RuTiSi in Pnma, neutral Ti on the Si site, 24-atom supercell, elemental reference states | DFT-PBEsol | energy of formation: 2.13 eV
LaYRu4 in F-43m, neutral Y vacancy, 24-atom cell, from the pure elements | optPBE-vdW (remark: doubtful: it includes the strain energy of another functional's geometry) | energy of formation: 2.78 eV
WRh5 in P-62m, neutral Rh-on-W antisite, 36-atom cell, Rh-rich | PET-OMAD-S (machine-learned potential) | energy of formation: -0.06 eV
PtMn3N in P-4m2, neutral Mn vacancy (site 1 of 2), 40-atom supercell, elemental reference states | DFT-r2SCAN | energy of formation: 1.60 eV
Y6GaAs2Se3 in C2/m, neutral Ga-on-Se antisite (site 1 of 2), 36-atom cell, from the pure elements | r2SCAN+SOC (remark: doubtful: it includes the strain energy of another functional's geometry) | energy of formation: 3.32 eV
TlGeVCl6 in P312, neutral V interstitial, 27-atom cell, from the pure elements | DFT-HSE06 (remark: doubtful: it includes the strain energy of another functional's geometry) | energy of formation: -2.06 eV
PbVAsO6 in P312, neutral O vacancy, 27-atom cell, from the pure elements | DFT-PBEsol | energy of formation: 2.41 eV
Ni2Fe3Y in P6/mmm, neutral Y on the Fe site, 36-atom supercell, elemental reference states | DFT-PBEsol | energy of formation: 1.32 eV